Computed values

compound, symmetry, functional, states at the Fermi level [per eV per atom]
Y4SiN3, P6_3/mmc, DFT (r2SCAN), 0.14